At the r2SCAN level, PbCdSeTe (P4/nmm) (under 4 GPa pressure) (remark: doubtful: two programs disagree under PBEsol) shows an extinction coefficient at 589 nm of 2.237.
At the HSE06 level, In4AlP4Sb (Imm2) (at 2 GPa) (remark: doubtful) shows an extinction coefficient at 589 nm of 0.229.
At the rev-vdW-DF2 level, Sb4Se2S3 (C2/c) (remark: doubtful) shows an extinction coefficient at 589 nm of 1.882.
At the MGGAC level, As4Se2S3 (C2/c) (remark: doubtful) shows an extinction coefficient at 589 nm of 0.289.
According to GW (G₀W₀@HSE06), BiAlSe (Pnma) (cell parameters taken from AlBiTe) (remark: doubtful) has an extinction coefficient at 589 nm of 0.080.
At the HSE06 level, CoPS (Pca2_1) (remark: doubtful: two programs disagree under PBEsol) shows an extinction coefficient at 589 nm of 0.000.
According to r2SCAN, B7N2P5 (I-4m2) (remark: doubtful) has an extinction coefficient at 589 nm of 0.090.
At the r2SCAN level, Pd3Ti (Pmmn) (remark: doubtful: two programs disagree under PBEsol) shows an extinction coefficient at 589 nm of 3.487.
At the HSE06 level, Sn2Mg2STe3 (P4mm) (remark: doubtful) shows an extinction coefficient at 589 nm of 1.561.
According to PBEsol, SnPbK2GeTe4 (Cm) (remark: doubtful: two programs disagree under PBEsol) has an extinction coefficient at 589 nm of 1.458.
According to HSE06, TlSnAgS3 (Cmcm) (biaxially strained by -0.8% in the (001) plane) (remark: doubtful) has an extinction coefficient at 589 nm of 0.373.
According to PBEsol, TaP (I4_1md) (biaxially strained by -3% in the (100) plane) (remark: doubtful: two programs disagree under PBEsol) has an extinction coefficient at 589 nm of 2.784.
According to r2SCAN, TiCoGe (P-62m) (remark: doubtful: two programs disagree under PBEsol) has an extinction coefficient at 589 nm of 3.438.
At the PBE0 level, SnZrHfS3Se3 (Cm) (remark: doubtful) shows an extinction coefficient at 589 nm of 0.003.
According to PBEsol, Cu2CaGeS4 (I-42m) (remark: doubtful: two programs disagree under PBEsol) has an extinction coefficient at 589 nm of 0.899.
According to r2SCAN, Mo4WSi3 (I4/mcm) (remark: doubtful: two programs disagree under PBEsol) has an extinction coefficient at 589 nm of 2.872.
At the r2SCAN level, Bi6Ag2AuPd (P2) (remark: doubtful) shows an extinction coefficient at 589 nm of 4.299.
At the r²SCAN+rVV10 level, Al2In2SbAs3 (Cmmm) (remark: doubtful) shows an extinction coefficient at 589 nm of 2.369.
At the r2SCAN level, Ti6TlInN2 (P4/mmm) (remark: doubtful: two programs disagree under PBEsol) shows an extinction coefficient at 589 nm of 2.807.
According to PBEsol, Cu3Fe2Ge (P6_3/mmc) (remark: doubtful: two programs disagree under PBEsol) has an extinction coefficient at 589 nm of 3.650.
According to r²SCAN+rVV10, orthorhombic GeS (shear strain of +5.4% between the [010] and [001] directions) (remark: doubtful) has an extinction coefficient at 589 nm of 0.420.
At the rSCAN level, ZnCd4S5 (I-4m2) (remark: doubtful) shows an extinction coefficient at 589 nm of 0.273.
At the r2SCAN level, Sr2Ca2AsBiO (I4mm) (biaxially strained by -1.5% in the (110) plane) (remark: doubtful) shows an extinction coefficient at 589 nm of 0.219.
According to r2SCAN, CuAg3S2 (I4_1/a) (biaxially strained by -1.6% in the (001) plane) (remark: doubtful) has an extinction coefficient at 589 nm of 0.548.